NaLiI6O16 [P-4, #81]; AM05; volume 15.4 Å³/atom
Ti2NbVN4 [Pmmm]; PET-OMat-S (machine-learned potential); formation energy -1.35 eV/atom
NbNO [I41md, #109], (110) facet, thickness t = 7.0 Å; PBEsol; ionization energy 6.35 eV
α-cristobalite-like carbon dioxide, (100) facet, thickness t = 4.0 Å; PBE (remark: doubtful: it includes the strain energy of another functional's geometry); surface energy -0.65 J/m2
CuAl2-type Ta2Ni [I4/mcm], (101) surface, 7.7 Å film; PBE; surface energy 2.73 J/m2
molybdenum trioxide-II [P21/m, #11], freestanding sheet, 2 monolayers; rev-vdW-DF2; cleavage energy 0.28 J/m2
diamond-cubic germanium, (111) facet, 16.6 Å thick hydrogen-passivated film; r2SCAN (remark: doubtful: it includes the strain energy of another functional's geometry); surface energy relative to the bulk and H2 molecules 0.291 J/m²
Li2MnCoAs2 [P-4m2], (001) surface, 18.7 Å film; PBE (remark: doubtful); work function 2.86 eV